Calculated properties

initially adsorbate-free Cu(111) slab with N added at an areal density of 13.7 nm⁻², recoil ejection of N from the surface, PKA: outermost N with 4 N–Cu bonds to the surface, direction: outward normal, cell: 0.66 nm², temperature: 0 K; r2SCAN molecular dynamics (remark: not checked against measurements; may be off, as the trajectory didn't conserve energy well); estimated residual outward kinetic energy of N after escape, for a recoil energy of 6.271 eV 0.07 eV